Crystal & Case & Functional & Remark & Minimum-energy charge state q [e] \\
\hline
interstitial Ni in amorphous SnO₂ & Fermi level in the centre of the gap & PBEsol on r2SCAN geometries & not checked against measurements; a learned potential made the glass & 3 \\
an extra Co atom in amorphous SiO2 of ordinary density, built by bond switching & Fermi level at mid-gap & HSE06 on r2SCAN geometries & not checked against measurements; the glass is a bond-switching model & 1 \\